DFT results

ZrTiO4 (space group Pmn21) / HSE06+BSE / lowest direct exciton binding energy: 0.820 eV / energy of the first bright exciton: 3.510 eV / refractive index at 589 nm including excitonic effects: 2.264 [measured: ZrTiO4 (Pbcn): refractive index = 2.2 (film, at 500 nm)]